Within PBEsol, the (010) monoclinic NiLaO$_{3}$ surface in C2/c, no. 15 (5.4 Å film) is found to have an average DOS within approximately ±0.2 eV of the Fermi level of 0.310 states/eV per atom, a spin polarization ratio near the Fermi energy of -26.04 % and a maximum atom-resolved spin moment of 0.698 μB.
Within BLYP, Pd incorporated on the Al sublattice (site 1 of 2) in D022 vanadium trialuminide (1 in 27) is found to have an average DOS within approximately ±0.4 eV of the Fermi level of 0.469 states/eV per atom.
The (11-20) surface of BeCd2ZnS4 in R3m (5.8 Å film) was studied in vdW-DF2, where its ionization energy equals 6.4 eV.
tetragonal W$_{5}$MoSi$_{2}$ in P-4m2, no. 115 was studied in PBEsol, where its E$_{form}$ equals -0.2 eV per atom.
Ag12InAu3 in Im-3m was studied in r2SCAN, where its V/N equals 18 A^3/atom.
Within r2SCAN+D3(BJ), Br incorporated on the Se sublattice (site 3 of 3) in orthorhombic Ga$_{4}$Se$_{3}$S in Pmc2$_{1}$, no. 26 (1 in 12) is found to have a substitution energy E$_{sub}$ of 1.2 eV.
Within HSE06, the (11-20) surface of NaZrS2 in R-3m (7.2 Å film) (remark: doubtful: it includes the strain energy of another functional's geometry) is found to have a surface formation energy of 0.8 J/m^2.
tetragonal Ga$_{2}$Pt$_{4}$Sr in P4$_{2}$/mnm, no. 136 was studied in MACE-MPA-0 (machine-learned potential), where its V/N equals 18 A^3/atom.